Formula & Case & Functional & Remark & Result \\
\hline
zinc-blende SiGe & vacancy–fluorine complex (V_Si–F_i), an ordered alloy, net spin 1 μB at charge 0 and 2 μB at charge -1 & r2SCAN & the same atoms are lower as another defect; the spin is unsure; from an extrapolated curve; such barriers missed their lab check, and real ones can be far lower & classical barrier for electron capture at charge state 0 (configuration-coordinate diagram) 0.17 eV \\
alpha-GaN & substitutional silicon on the nitrogen site (Si_N), net spin 2 μB at charge +1 and 1 μB at charge 0 & DD-r2SCAN & one charge is never the lowest (negative U); the same atoms are lower as another defect; from an extrapolated curve; such barriers missed their lab check, and real ones can be far lower & classical barrier for electron capture at charge state +1 (configuration-coordinate diagram) 1.24 eV; classical hole capture barrier at charge 0 from the configuration coordinate diagram 0.44 eV \\
baddeleyite-type HfO2 & boron at an interstitial site (B_i), net spin 1 μB at charge +2 and 0 μB at charge +1, in a metastable form at charge +1 & DD-r2SCAN & one charge is never the lowest (negative U); such barriers missed their lab check, and real ones can be far lower & classical barrier for electron capture at charge state +2 (configuration-coordinate diagram) 0.20 eV; electron capture barrier from Marcus theory (initial charge state +2) 0.11 eV \\
α-quartz SiO2 & copper at an interstitial site (Cu_i), net spin 1 μB at charge +2 and 0 μB at charge +1, in a metastable form at charge +1 & HISS & one vibration describes it poorly; such barriers missed their lab check, and real ones can be far lower & classical hole capture barrier at charge +1 from the configuration coordinate diagram 0.25 eV; Marcus barrier for hole capture in charge state +1 0.07 eV \\